At the DFT (PBEsol) level, stannite-type silver zinc tin sulfide shows a theoretical gap between the highest occupied and lowest unoccupied levels of 0.123 eV. According to hybrid DFT (HSE06), the point defect Sn(Bi) in BiGaO3 (space group #26) (1 in 6) has a theoretical gap between the highest occupied and lowest unoccupied levels of 1.307 eV, a net spin magnetization integrated over the cell of 1 Bohr magnetons and a maximum site-projected spin moment of 0.396 Bohr magnetons. According to r²SCAN+D4, Au substituting for Cd (site 1 of 2) in Cd3ZnO4 (space group Pmn21) (1 in 12) has a theoretical gap between the highest occupied and lowest unoccupied levels of 0.170 eV. At the hybrid DFT (HSE06) level, the point defect Hg(Zn) in MgLaZnIn (space group #216) (1 in 8) shows a theoretical gap between the highest occupied and lowest unoccupied levels of 0.000 eV. At the DFT (PBEsol) level, Al substituting for Zn in Sr2Zn2Sb2O (space group P63/mmc) (1 in 12) shows a theoretical gap between the highest occupied and lowest unoccupied levels of 0.000 eV. At the rVV10 level, the neutral point defect V(Ga) (site 5 of 5) in In3Ga5Se6S2 (space group #156) (48-atom cell) shows a theoretical gap between the highest occupied and lowest unoccupied levels of 0.000 eV. At the DD-r²SCANH level, Se substituting for Cl (site 1 of 2) in Li6NCl3 (space group P-3m1) (1 in 12) shows a theoretical gap between the highest occupied and lowest unoccupied levels of 0.000 eV. According to HSEsol, Ga8NAs7 (space group #146) has a theoretical gap between the highest occupied and lowest unoccupied levels of 0.000 eV. According to hybrid DFT (HSE06), the point defect Si(S) (site 4 of 5) in zinc(II) sulfide (space group #8) (1 in 20) has a theoretical gap between the highest occupied and lowest unoccupied levels of 0.000 eV. According to HISS, a vanadium atom occupying a silver lattice site in orthorhombic AgCNS (space group #58) (1 in 8) has a theoretical gap between the highest occupied and lowest unoccupied levels of 1.876 eV, a net spin magnetization integrated over the cell of 4 Bohr magnetons and a maximum site-projected spin moment of 2.414 Bohr magnetons. At the hybrid DFT (HSE06) level, the neutral point defect P(Hg) in Sr2HgPBi (space group #11) (30-atom cell) shows a theoretical gap between the highest occupied and lowest unoccupied levels of 0.000 eV. At the DFT (r2SCAN) level, Mg substituting for Sc in ScRh3C (space group Pm-3m) (1 in 8) (remark: doubtful: the moment doesn't fit the electron count, so bands are partly filled on this k-mesh) shows a theoretical gap between the highest occupied and lowest unoccupied levels of 0.000 eV.